Task: estimate the r2SCAN+rVV10 result for HfCl4 adsorbed on bare In0.5Ga0.5As(110) (coverage 0.69 per nm², intact) (remark: the alloy is an ordered stand-in).
Answer: net Bader charge of the adsorbate -0.26 e and adsorption-induced change in vacuum level, ΔE<sub>vac</sub> 0.40 eV